formula & system & functional & remark & electric quadrupole coupling constant C_Q of the O-17 nucleus [MHz] \\
\hline
low-density non-crystalline InGaZnO4 (mass density 5.24 g/cm³) & O atom (bonded to 1 In and 3 Zn; 3.64 Å from the defect) at an O vacancy (charge +2; the missing O was bonded to 2 Ga and 1 Zn; nearest metals Zn at 1.7 Å, Ga at 2.6 Å, Ga at 2.8 Å, Ga at 3.6 Å and Ga at 3.7 Å) & LAK on r2SCAN geometries & such values missed their lab check; a learned potential made the glass; includes a lasting rearrangement of the glass & 1.57 \\